α-cristobalite SiO2(101) with 4.9 single silanols per nm², band of the O-H stretch of OH bonded to Hf (the 3rd highest in wavenumber of 3 such; one mode per cell) at the reacting site before the step Hf-O-H* + HfCl4 → Hf-O-HfCl3* + HCl (earlier: HfCl4 binds at O-H and loses Cl as HCl, then H2O replaces the grafted group's Cl with OH, releasing HCl (three times)), 1.6 nm² cell by rev-vdW-DF2 (remark: not checked against measurements) => per-cell infrared absorption intensity for light polarized normal to the surface 18 km/mol
hydroxylated α-Al₂O₃(0001) surface with 15.3 bridging OH groups per nm², band of the O-Si stretch of SiH3 bonded to O (mixed with the antisymmetric deformation of SiH3 bonded to O; skeletal bend at Al bonded to six O; one mode per cell) at the reacting site after the step O-H* + SiH3(NSi2H6) → O-SiH3* + disilazane, simulation cell of 1.4 nm² by rev-vdW-DF2 (remark: not checked against measurements; the product may have lower forms) => per-cell infrared absorption intensity for light polarized normal to the surface 3.9 km/mol